Task: estimate the DFT-HSE06 result for HBO2 (space group P32).
Answer: calculated bandgap 9.57 eV

Task: estimate the DFT-r2SCAN result for the neodymium yttrium scandium oxide NdYSc2O6 (space group Pmn21).
Answer: volume per atom 12.6 Å³ per atom

Q: What does r²SCAN+U give for Ca3Co2O5 (space group P-3m1)?
A: The formation energy is -2.38 eV/atom.

Q: What does DFT-r2SCAN give for the lanthanum ruthenium nitride La2RuN3 (space group Immm)?
A: The volume per atom is 15.5 Å³ per atom.

Task: estimate the DFT-r2SCAN result for Si3B2N6 (space group R-3c).
Answer: net magnetic moment μ 0.00 μB/atom

Q: What does DFT-HSE06 give for the nickel scandium oxide NiSc3O6 (space group R-3)?
A: The volume per atom is 11.2 Å³ per atom.

Q: What does DFT-r2SCAN give for the Fe-Os-Al compound Fe2OsAl (space group P42/mmc)?
A: The volume per atom is 12.9 Å³ per atom.

Q: What does r²SCAN+U+rVV10 give for the bismuth nickel aluminum oxide BiNi2AlO6 (space group C2)?
A: The D_calc is 6.45 g cm⁻³ and the formation energy ΔE_cp relative to the most competing phases is 116 meV atom⁻¹.

Q: What does r²SCAN+rVV10 give for the rhodium ruthenium telluride Rh2RuTe6 (space group Pnma)?
A: The D_calc is 8.33 g cm⁻³, the formation energy ΔE_cp relative to the most competing phases is 12 meV atom⁻¹, the cohesive energy E_c is 4.15 eV/atom and the N(E_F) is 0.32 per eV per atom.

Q: What does r²SCAN+rVV10 give for Hf4MnCo3 (space group Im-3m)?
A: The formation energy is -0.31 eV/atom.

Task: estimate the DFT-r2SCAN result for the Co-Ga compound Co3Ga (space group P4/mmm).
Answer: B_0 177 GPa

Task: estimate the r²SCAN+rVV10 result for the sodium iron selenide NaFeSe2 (space group C2/c).
Answer: net magnetic moment μ 0.00 μB/atom

Task: estimate the r²SCAN+rVV10 result for the zirconium niobium selenide Zr3NbSe8 (space group R-3m).
Answer: formation energy -1.38 eV/atom

Task: estimate the DFT-r2SCAN result for the (11-1) surface plane of hafnium tungsten oxide HfWO4 (space group P21/c).
Answer: surface energy γ 1.91 J/m^2

Q: What does r²SCAN+rVV10 give for GeSi2P4 (space group P-1)?
A: The formation energy is -0.12 eV/atom.

Task: estimate the DFT-r2SCAN result for the molybdenum nickel phosphide MoNiP (space group P4/nmm).
Answer: net magnetic moment μ 0.00 μB/atom

Q: What does DFT-r2SCAN give for Hf2Mn4Ga3C3 (space group Cmcm)?
A: The net magnetic moment μ is 0.00 μB/atom.

Q: What does the RPA on the spins' coupling (on r²SCAN+U's orbitals) give for the iron scandium oxide Fe3ScO6 (space group R-3)?
A: The E_AFM − E_FM (RPA) is -221 meV per magnetic atom.

Task: estimate the diffusion Monte Carlo on cohesion (with LDA's fixed nodes, against r²SCAN+rVV10) result for Se2S (space group C2).
Answer: cohesive energy correction ΔE_coh from diffusion quantum Monte Carlo -0.25 eV/atom

Task: estimate the DFT-r2SCAN result for the cobalt manganese silicide Co2MnSi (space group Cmcm).
Answer: rigidity modulus 126 GPa and Young's modulus E 320 GPa

Task: estimate the DFT-r2SCAN result for the radium rhodium copper hydride RaRhCuH6 (space group I4/mcm).
Answer: D_calc 5.11 g cm⁻³, formation energy ΔE_cp relative to the most competing phases 57 meV atom⁻¹ and cohesive energy E_c 3.05 eV/atom

Q: What does DFT-r2SCAN give for BaZr3O4N2 (space group Cm)?
A: The formation energy is -2.83 eV/atom.

Q: What does r²SCAN+rVV10 give for gamma-CsPbI3 (space group Pnma)?
A: The D_calc is 5.12 g cm⁻³, the formation energy ΔE_cp relative to the most competing phases is 26 meV atom⁻¹ and the cohesive energy E_c is 2.82 eV/atom.

Task: estimate the DFT-r2SCAN result for the titanium carbide Ti3C (space group P63/mmc) (remark: the magnetic order is undecided).
Answer: maximum atomic magnetic moment μ_max 0.42 Bohr magnetons, magnetic polarization J 0.00 T, magnitude of the spin polarization at the Fermi level 0.00 % and energy gain of the FM state over the most stable alternative spin configuration -2 meV per magnetic atom

Q: What does DFT-r2SCAN give for the Ba-Ti-Ga compound BaTi3Ga5 (space group P63/mmc)?
A: The D_calc is 5.57 g cm⁻³, the formation energy ΔE_cp relative to the most competing phases is 327 meV atom⁻¹, the cohesive energy E_c is 3.58 eV/atom and the N(E_F) is 0.42 per eV per atom.

Task: estimate the r²SCAN+rVV10 result for tricopper arsenide (Cu3As) (space group Cmcm) (no spin).
Answer: formation energy 0.01 eV/atom
In experiments on Cu3As (phase not stated), the formation enthalpy is -2.8 kcal/mol (298 K).

Q: What does r²SCAN+U give for ilmenite-type CuVO3 (space group R-3)?
A: The volume per atom is 9.9 Å³ per atom.

Q: What does r²SCAN+rVV10 give for the lithium manganese iron telluride LiMn2FeTe4 (space group I-42m)?
A: The E(lowest collinear) − E(spin spiral) is 0.0 meV per magnetic atom, the turn angle per unit length of the magnetic spiral is 0 ° per nm, the canting angle from collinear alignment of the spin spiral's closest spins that rotate relative to each other is 0.00 degrees and the fraction of the spin-twist energy cost canceled by competing exchange interactions is 55 %.

Task: estimate the DFT-r2SCAN result for the rhodium vanadium oxide Rh3V2O10 (space group P21/c).
Answer: B_0 119 GPa

Q: What does DFT-r2SCAN give for the protactinium scandium iridium antimonide PaSc3Ir4Sb4 (space group P-43m)?
A: The formation energy is -0.97 eV/atom.

Task: estimate the DFT-r2SCAN result for the gadolinium scandium oxide GdSc3O6 (space group P21/c) (remark: the magnetic order is undecided).
Answer: maximum atomic magnetic moment μ_max 6.87 Bohr magnetons, magnetic polarization J 0.66 T and energy gain of the FM state over the most stable alternative spin configuration 0.0 meV per magnetic atom

Q: What does r²SCAN+rVV10 give for WSbO5 (space group P1)?
A: The D_calc is 7.33 g cm⁻³, the formation energy ΔE_cp relative to the most competing phases is 17 meV atom⁻¹ and the cohesive energy E_c is 5.62 eV/atom.